| crystal | symmetry | case | theory | remark | maximum zone-center phonon frequency (no LO-TO splitting) [cm^-1] |
|---|---|---|---|---|---|
| ordered Sc0.8Al0.2N | R-3m, No. 166 | - | MACE-MPA-0 (machine-learned potential) | without LO-TO splitting | 670 |
| SiGe7 | P-43m | -2% biaxial strain in the (110) plane | MACE-MPA-0 (machine-learned potential) | without LO-TO splitting | 365 |
| ordered Ga0.5Al0.5N | P3m1, No. 156 | -1% biaxial strain in the (0001) plane | DFT (PBEsol) | without LO-TO splitting | 709 |
| ordered ZnSe0.25Te0.75 | R3m, No. 160 | - | PET-MAD-S 1.6+D3(BJ) (machine-learned potential) | without LO-TO splitting | 223 |
| NaCl-type SrTe | - | +1.6% biaxial strain in the (001) plane, other dimensions held | DFT (r2SCAN) | without LO-TO splitting | 119 |
| calcite-type GaBO3 | R-3c, No. 167 | - | MACE-MPA-0 (machine-learned potential) | without LO-TO splitting | 1189 |
| FeCo2Pd | P-6m2, No. 187 | - | EAM (force field) | without LO-TO splitting | 291 |
| ordered Sn0.125Si0.875 | Pmm2, No. 25 | - | GFN1-xTB (tight binding) | without LO-TO splitting | 465 |